Calculated properties

Formula	Space group	Case	Theory	Remark	Result
rhombohedral AlGa3N3P	R3m	(0001) in-plane biaxial strain of +2%	DFT-PBEsol	-	elastic strain energy 10.58 meV atom⁻¹; mean in-plane stress σ∥ (positive = tensile) 6.344 GPa
BaSeSO6	R3	+1.6% biaxial strain in the (0001) plane, other dimensions held	PET-OMAD-S+D3(BJ) (machine-learned potential)	-	elastic strain energy 2.242 meV atom⁻¹; mean in-plane stress σ∥ (positive = tensile) 0.987 GPa
tetragonal ordered Sn0.125Si0.875	P-4m2	(001) in-plane biaxial strain of +1%	GFN1-xTB (tight binding)	-	elastic strain energy 1.599 meV atom⁻¹; mean in-plane stress σ∥ (positive = tensile) 1.120 GPa
alpha-GeTe	R3m	biaxially strained by -2.4% in the (10-10) plane, cell otherwise fixed	DFT-PBEsol	-	elastic strain energy 11.78 meV atom⁻¹; mean in-plane stress σ∥ (positive = tensile) -3.134 GPa
orthorhombic BaCu2GeSe4	I222	(001) in-plane biaxial strain of +1.5%	PBE0	-	elastic strain energy 2.427 meV atom⁻¹; mean in-plane stress σ∥ (positive = tensile) 0.978 GPa
wurtzite GaN	P63mc	+6.75% shear strain between [1-100] and [11-20]	GFN1-xTB (tight binding)	-	elastic strain energy 10.16 meV atom⁻¹; shear stress τ 3.701 GPa
rock-salt PbTe	Fm-3m	+1.5% strain applied along the [110] axis	N12	-	elastic strain energy 1.021 meV atom⁻¹; longitudinal stress in uniaxial tension (+) or compression (−) 0.680 GPa
cubic TiS2	Fd-3m	+2.25% shear strain between [110] and [001]	DFT-PBEsol	-	elastic strain energy 1.186 meV atom⁻¹; shear stress τ 0.911 GPa
cubic AsRhSe	P213	(111) in-plane biaxial strain of +0.75%	DFT-r2SCAN	-	elastic strain energy 1.656 meV atom⁻¹; mean in-plane stress σ∥ (positive = tensile) 1.957 GPa
trigonal Al2GaP3	P3m1	-1.6% strain applied along the [0001] axis	PET-OMAD-S+D3(BJ) (machine-learned potential)	-	elastic strain energy 2.210 meV atom⁻¹; longitudinal stress in uniaxial tension (+) or compression (−) -2.234 GPa
Ga4N3As	P3m1	+3% biaxial strain in the (10-10) plane	DFT-PBEsol	doubtful	elastic strain energy 19.13 meV atom⁻¹
cubic ordered Sn0.5Ge2.5N4	F-43m	(001) in-plane biaxial strain of +0.8%	PET-MAD-S 1.6 (machine-learned potential)	-	elastic strain energy 1.330 meV atom⁻¹; mean in-plane stress σ∥ (positive = tensile) 2.550 GPa
triclinic BrCl3CsOV	P1	(100) in-plane biaxial strain of +2%	OFR2	-	elastic strain energy 0.882 meV atom⁻¹; mean in-plane stress σ∥ (positive = tensile) 0.295 GPa
TaPt5	C2/m	+3% biaxial strain in the (001) plane, other dimensions held	MACE-MPA-0 (machine-learned potential)	-	elastic strain energy 47.51 meV atom⁻¹; mean in-plane stress σ∥ (positive = tensile) 14.73 GPa
triclinic O4Pb2Sn	P1	biaxially strained by +4.5% in the (001) plane, cell otherwise fixed	DFT (LDA)	-	elastic strain energy 26.40 meV atom⁻¹; mean in-plane stress σ∥ (positive = tensile) 5.168 GPa
monoclinic ordered Ba0.5Sr0.5MoO4	Pm	(100) in-plane biaxial strain of +1.6%	DFT-r2SCAN	-	elastic strain energy 1.322 meV atom⁻¹; mean in-plane stress σ∥ (positive = tensile) 0.817 GPa
Al2CO	R-3m	+0.75% biaxial strain in the (10-10) plane	DFT-PBEsol	-	elastic strain energy 1.391 meV atom⁻¹; mean in-plane stress σ∥ (positive = tensile) 3.121 GPa
Be2SSe	P-4m2	-0.8% uniaxial strain along [110]	DFT-PBEsol	-	elastic strain energy 0.410 meV atom⁻¹; longitudinal stress in uniaxial tension (+) or compression (−) -0.874 GPa
CaCdAsH	P63mc	+1.5% uniaxial strain along [11-20], other dimensions held	optB88-vdW	-	elastic strain energy 1.279 meV atom⁻¹; longitudinal stress in uniaxial tension (+) or compression (−) 1.302 GPa
orthorhombic MoN3Sc	Ama2	(100) in-plane biaxial strain of +3%	DFT-r2SCAN	-	elastic strain energy 12.02 meV atom⁻¹; mean in-plane stress σ∥ (positive = tensile) 4.336 GPa
orthorhombic O4SiTi	Cmmm	applied [010]–[001] shear of +1.5%	DFT-PBEsol	-	elastic strain energy 0.787 meV atom⁻¹; shear stress τ 1.843 GPa
ThSe2Cl2	C2/m	+3% biaxial strain in the (001) plane, other dimensions held	rVV10	-	elastic strain energy 11.82 meV atom⁻¹; mean in-plane stress σ∥ (positive = tensile) 2.008 GPa
wurtzite MgSe	P63mc	-4.5% biaxial strain in the (10-10) plane, other dimensions held	PET-OMat-S (machine-learned potential)	-	elastic strain energy 36.12 meV atom⁻¹; mean in-plane stress σ∥ (positive = tensile) -5.184 GPa
beta-Y2Si2O7	C2/m	-2% biaxial strain in the (001) plane	DFT-r2SCAN	-	elastic strain energy 7.165 meV atom⁻¹; mean in-plane stress σ∥ (positive = tensile) -4.452 GPa